Calculated properties

HSE06 ΔSCF on r2SCAN+rVV10 geometries gives a C atom (in a molecule with no bond to the surface; bonded to O and Ru; C-O 1.14 Å, C-Ru 1.93 Å; one of 2 alike) of intact adsorbed tricarbonyl(1,3-cyclohexadiene)ruthenium on amorphous SiO2 with 4.1 OH per nm² (coverage 0.69 per nm²) (remark: not checked against measurements; one small patch, and a learned potential made the glass; the surface is metastable, as it has a lower form) a core-level C 1s binding-energy shift (relative to C bonded to O and Ru in gaseous Ru(chd)(CO)3) of -0.29 eV.